Computed values

According to DFT (LDA), the (110) face of K2Li2SnTe4 (Fmm2, orthorhombic) (13.0 Å slab) (remark: doubtful: it includes the strain energy of another functional's geometry) has a surface energy γ of 0.3 J m⁻².
At the DFT-HSE06 level, the (110) face of Al2GeS (I-42d, tetragonal) (9.9 Å slab) (remark: doubtful: it includes the strain energy of another functional's geometry) shows a surface energy γ of 0.7 J m⁻².
According to optPBE-vdW, the (10-10) surface of Ca3STe2 (P63/mmc) (7.3 Å film) (remark: doubtful: it includes the strain energy of another functional's geometry) has a surface energy γ of 0.9 J m⁻².
At the MS-PBEl level, the (110) face of HfTiFeIr (F-43m, cubic) (4.4 Å slab) (remark: doubtful: it includes the strain energy of another functional's geometry) shows a surface energy γ of 2.1 J m⁻².
At the r2SCAN+D3(BJ) level, the (010) face of CuCd2InSe4 (Cm, monoclinic) (10.5 Å slab) shows a surface energy γ of 0.5 J m⁻².
At the SOGGA level, the (100) surface of BaAg2Al2 (P4/nmm) (9.2 Å film) (remark: doubtful: it includes the strain energy of another functional's geometry) shows a surface energy γ of 0.9 J m⁻².
According to SevenNet-0 (machine-learned potential), the (11-20) surface of NiSnSb2 (P3m1) (6.1 Å film) has a surface energy γ of 0.1 J m⁻².
According to DFT-r2SCAN, the (11-20) surface of PtNiF2 (R-3m) (8.4 Å film) has a surface energy γ of 0.7 J m⁻².
At the MS-B86bl level, the (110) surface of HfZrAg (P4/mmm) (9.0 Å film) (remark: doubtful: it includes the strain energy of another functional's geometry) shows a surface energy γ of 1.8 J m⁻².
According to DFT-PBEsol, the (110) face of HfRhCuZn (F-43m, cubic) (10.9 Å slab) has a surface energy γ of 1.8 J m⁻².
At the SevenNet-0 (machine-learned potential) level, the (010) surface of CaCuBi (Pnma) (9.2 Å film) shows a surface energy γ of 0.5 J m⁻².
According to DFT-r2SCAN, the (101) face of MgZrN2 (I41/amd, tetragonal) (4.0 Å slab) has a surface energy γ of 1.5 J m⁻².
According to PET-OMAD-S (machine-learned potential), the (11-20) face of IrCu3Al6 (P3m1, trigonal) (6.2 Å slab) has a surface energy γ of 1.4 J m⁻².
According to r2SCAN+D3(BJ)-ATM+SOC, the (010) face of Cd3S2Te (Imm2, orthorhombic) (12.8 Å slab) (remark: doubtful: it includes the strain energy of another functional's geometry) has a surface energy γ of 0.5 J m⁻².
At the PET-OMat-S (machine-learned potential) level, the (010) face of Cu2CdGeSeTe3 (Cm, monoclinic) (4.3 Å slab) shows a surface energy γ of 0.3 J m⁻².
At the DFT-r2SCAN level, the (101) face of Ta2Ru3Al (P4/mmm, tetragonal) (11.8 Å slab) shows a surface energy γ of 3.0 J m⁻².
According to MACE-MPA-0 (machine-learned potential), the (11-20) face of ZnMoN2 (P63/mmc, hexagonal) (5.8 Å slab) has a surface energy γ of 1.3 J m⁻².
At the HSE12s level, the (11-20) surface of Pd2NiGe4 (R-3m) (9.6 Å film) (remark: doubtful: it includes the strain energy of another functional's geometry) shows a surface energy γ of 1.0 J m⁻².
According to EAM (force field), the (11-20) face of FePt3Ni3 (R3m, rhombohedral) (5.3 Å slab) has a surface energy γ of 2.4 J m⁻².
According to PET-MAD-S 1.6 (machine-learned potential), the (11-20) face of Ti3VC2P2 (P3m1, trigonal) (6.2 Å slab) has a surface energy γ of 2.6 J m⁻².
According to vdW-DF-C09, the (10-10) face of Mg3La3IrPd2 (P-62m, hexagonal) (6.5 Å slab) (remark: doubtful: it includes the strain energy of another functional's geometry) has a surface energy γ of 1.3 J m⁻².
At the MACE-MPA-0 (machine-learned potential) level, the (010) face of Ba3IrO6 (C2/m, monoclinic) (9.0 Å slab) (remark: not the ground state; doubtful: the cells may differ in a second way, such as a distortion that only some of them made, so their differences needn't come from the stated change) shows a surface energy γ of 0.8 J m⁻².
At the HISS level, the (001) face of RhPt2 (I41/amd, tetragonal) (5.8 Å slab) (remark: doubtful: it includes the strain energy of another functional's geometry) shows a surface energy γ of 2.4 J m⁻².
At the DFT-r2SCAN level, the (110) face of Ga2I3 (P21/c, monoclinic) (10.2 Å slab) (remark: doubtful: it includes the strain energy of another functional's geometry) shows a surface energy γ of 0.2 J m⁻².